orthorhombic Cr2Mo3O12 [Pbcn] by r²SCAN+U shifted to the HSE06 gap => long-wavelength refractive index 1.99, ε∞ 3.96, index of refraction n for 589 nm light 2.05, long-wavelength Δn 0.017, birefringence (λ = 589 nm) 0.019, Abbe value 22
TmPS [Pnma] by r²SCAN shifted to the HSE06 gap => long-wavelength refractive index 3.38, ε∞ 11.4, index of refraction n for 589 nm light 3.81, long-wavelength Δn 0.596, birefringence (λ = 589 nm) 0.959, energy at which direct absorption first reaches 1 per micrometre 0.57 eV
CsKBeH4 [Cmcm] by r²SCAN shifted to the HSE06 gap => long-wavelength refractive index 1.62, ε∞ 2.62, index of refraction n for 589 nm light 1.65, long-wavelength Δn 0.025, birefringence (λ = 589 nm) 0.030, Abbe value 29
monoclinic Y6C3SeS2 [C2/m] by r²SCAN shifted to the HSE06 gap => long-wavelength refractive index 3.55, ε∞ 12.6, index of refraction n for 589 nm light 3.21, long-wavelength Δn 0.310, birefringence (λ = 589 nm) 0.253, energy at which direct absorption first reaches 1 per micrometre 0.72 eV
rhombohedral FrRb2Ag3As2 [R-3m] by r²SCAN+rVV10 shifted to the HSE06 gap => long-wavelength refractive index 2.71, ε∞ 7.32, index of refraction n for 589 nm light 3.35, long-wavelength Δn 0.033, birefringence (λ = 589 nm) 0.231, energy at which direct absorption first reaches 1 per micrometre 1.84 eV
monoclinic KCuTiS3 [P21/m] by r²SCAN shifted to the HSE06 gap => long-wavelength refractive index 2.82, ε∞ 7.98, index of refraction n for 589 nm light 3.39, long-wavelength Δn 0.636, birefringence (λ = 589 nm) 1.298, energy at which direct absorption first reaches 1 per micrometre 1.13 eV
monoclinic Rb3Y2NpTe6 [C2/m] by r²SCAN+rVV10 shifted to the HSE06 gap => long-wavelength refractive index 2.39, ε∞ 5.72, index of refraction n for 589 nm light 2.65, long-wavelength Δn 0.184, birefringence (λ = 589 nm) 0.374, energy at which direct absorption first reaches 1 per micrometre 2.30 eV
Fr4AuBr3 [Cmmm] by r²SCAN+rVV10 shifted to the HSE06 gap => long-wavelength refractive index 1.79, ε∞ 3.21, index of refraction n for 589 nm light 1.85, long-wavelength Δn 0.001, birefringence (λ = 589 nm) 0.003, Abbe value 17
monoclinic K2Mg3Cl8 [C2/m] by r²SCAN+rVV10 shifted to the HSE06 gap => long-wavelength refractive index 1.62, ε∞ 2.61, index of refraction n for 589 nm light 1.63, long-wavelength Δn 0.002, birefringence (λ = 589 nm) 0.003, Abbe value 53
Ca3Tm2UN6 [C2/m] by r²SCAN shifted to the HSE06 gap => long-wavelength refractive index 2.51, ε∞ 6.28, index of refraction n for 589 nm light 2.68, long-wavelength Δn 0.116, birefringence (λ = 589 nm) 0.150, Abbe value 9.6
monoclinic Ba2Bi2S5 [C2/m] by r²SCAN shifted to the HSE06 gap+SOC => long-wavelength refractive index 3.12, ε∞ 9.71, index of refraction n for 589 nm light 3.49, long-wavelength Δn 0.458, birefringence (λ = 589 nm) 0.531, energy at which direct absorption first reaches 1 per micrometre 1.42 eV
triclinic RbBa2CrCl8 [P-1] by r²SCAN+U+rVV10 shifted to the HSE06 gap => long-wavelength refractive index 1.79, ε∞ 3.20, index of refraction n for 589 nm light 1.83, long-wavelength Δn 0.040, birefringence (λ = 589 nm) 0.043, Abbe value 28
rhombohedral KAg2SbBr6 [R3] by r²SCAN+rVV10 shifted to the HSE06 gap => long-wavelength refractive index 2.12, ε∞ 4.52, index of refraction n for 589 nm light 2.24, long-wavelength Δn 0.022, birefringence (λ = 589 nm) 0.033, Abbe value 12
monoclinic Bi2MnScO6 [C2/c] by r²SCAN+U shifted to the HSE06 gap => long-wavelength refractive index 2.28, ε∞ 5.22, index of refraction n for 589 nm light 2.36, long-wavelength Δn 0.106, birefringence (λ = 589 nm) 0.123, Abbe value 23
cubic ordered LiBa0.5Sr0.5H3 [Fm-3m] by r²SCAN shifted to the HSE06 gap => long-wavelength refractive index 2.05, ε∞ 4.19, index of refraction n for 589 nm light 2.13, Abbe value 17, energy at which direct absorption first reaches 1 per micrometre 3.72 eV, computed absorption edge offset above Eg 0.66 eV
monoclinic C14H16B2FeO4 [C2/m] by r²SCAN+rVV10 shifted to the HSE06 gap => long-wavelength refractive index 1.72, ε∞ 2.94, index of refraction n for 589 nm light 1.74, long-wavelength Δn 0.086, birefringence (λ = 589 nm) 0.103, Abbe value 42
rhombohedral CuSn2TeS3 [R-3m] by r²SCAN+rVV10 shifted to the HSE06 gap => long-wavelength refractive index 3.31, ε∞ 10.9, index of refraction n for 589 nm light 3.40, long-wavelength Δn 0.232, birefringence (λ = 589 nm) 0.147, energy at which direct absorption first reaches 1 per micrometre 1.16 eV
rhombohedral LuAl3(BO3)4 [R32] by r²SCAN shifted to the HSE06 gap => long-wavelength refractive index 1.72, ε∞ 2.96, index of refraction n for 589 nm light 1.73, long-wavelength Δn 0.059, birefringence (λ = 589 nm) 0.061, Abbe value 81
larsenite (PbZnSiO4) by r²SCAN shifted to the HSE06 gap => long-wavelength refractive index 1.89, ε∞ 3.58, index of refraction n for 589 nm light 1.93, long-wavelength Δn 0.014, birefringence (λ = 589 nm) 0.016, Abbe value 31 [measured: refractive index = 1.95 (larsenite, at 589 nm)]
AgBiF4 [I41/amd] by r²SCAN shifted to the HSE06 gap => long-wavelength refractive index 1.76, ε∞ 3.08, index of refraction n for 589 nm light 1.78, long-wavelength Δn 0.005, birefringence (λ = 589 nm) 0.005, Abbe value 40
monoclinic Rb3K2TlCl6 [C2/m] by r²SCAN+rVV10 shifted to the HSE06 gap => long-wavelength refractive index 1.64, ε∞ 2.68, index of refraction n for 589 nm light 1.66, long-wavelength Δn 0.004, birefringence (λ = 589 nm) 0.004, Abbe value 35
monoclinic (NH4)2SrFe(CN)6·2H2O [C2/c] by r²SCAN+rVV10 shifted to the HSE06 gap => long-wavelength refractive index 1.69, ε∞ 2.84, index of refraction n for 589 nm light 1.71, long-wavelength Δn 0.030, birefringence (λ = 589 nm) 0.033, Abbe value 39
trigonal ordered Rb0.5Na0.5PbAs [P3m1] by r²SCAN+rVV10 shifted to the HSE06 gap => long-wavelength refractive index 3.45, ε∞ 11.9, index of refraction n for 589 nm light 4.18, long-wavelength Δn 0.362, birefringence (λ = 589 nm) 1.023, energy at which direct absorption first reaches 1 per micrometre 0.78 eV
tetragonal Cs2NpO4 [I4/mmm] by r²SCAN shifted to the HSE06 gap => long-wavelength refractive index 1.94, ε∞ 3.77, index of refraction n for 589 nm light 2.00, long-wavelength Δn 0.000, birefringence (λ = 589 nm) 0.028, Abbe value 23
O3-NaCoO2 [R-3m] by r²SCAN+U shifted to the HSE06 gap => long-wavelength refractive index 2.13, ε∞ 4.53, index of refraction n for 589 nm light 2.21, long-wavelength Δn 0.235, birefringence (λ = 589 nm) 0.267, Abbe value 19
tetragonal RbMg4Bi2As [P4/mmm] by r²SCAN+rVV10 shifted to the HSE06 gap => long-wavelength refractive index 3.03, ε∞ 9.19, index of refraction n for 589 nm light 3.59, long-wavelength Δn 0.105, birefringence (λ = 589 nm) 0.059, energy at which direct absorption first reaches 1 per micrometre 1.19 eV
tetragonal KNa2At3 [I4/mmm] by r²SCAN shifted to the HSE06 gap+SOC => long-wavelength refractive index 1.96, ε∞ 3.84, index of refraction n for 589 nm light 2.07, long-wavelength Δn 0.000, birefringence (λ = 589 nm) 0.003, energy at which direct absorption first reaches 1 per micrometre 2.62 eV
Na3LiTi2Se6 [C2/m] by r²SCAN shifted to the HSE06 gap => long-wavelength refractive index 2.99, ε∞ 8.93, index of refraction n for 589 nm light 2.82, long-wavelength Δn 0.474, birefringence (λ = 589 nm) 0.687, energy at which direct absorption first reaches 1 per micrometre 1.68 eV
tetragonal ZrPoO [P4/nmm] by r²SCAN+rVV10 shifted to the HSE06 gap => long-wavelength refractive index 3.48, ε∞ 12.1, index of refraction n for 589 nm light 3.89, long-wavelength Δn 0.731, birefringence (λ = 589 nm) 0.555, energy at which direct absorption first reaches 1 per micrometre 1.34 eV
tetragonal Na2LiTaS4 [P-42m] by r²SCAN+rVV10 shifted to the HSE06 gap => long-wavelength refractive index 1.76, ε∞ 3.10, index of refraction n for 589 nm light 1.82, long-wavelength Δn 0.028, birefringence (λ = 589 nm) 0.034, Abbe value 16
orthorhombic C6H12BNO6 [C2221] by r²SCAN+rVV10 shifted to the HSE06 gap => long-wavelength refractive index 1.54, ε∞ 2.37, index of refraction n for 589 nm light 1.55, long-wavelength Δn 0.083, birefringence (λ = 589 nm) 0.087, Abbe value 69
K(NH3)2Cl [C2/c] by r²SCAN+rVV10 shifted to the HSE06 gap => long-wavelength refractive index 1.56, ε∞ 2.43, index of refraction n for 589 nm light 1.57, long-wavelength Δn 0.020, birefringence (λ = 589 nm) 0.022, Abbe value 53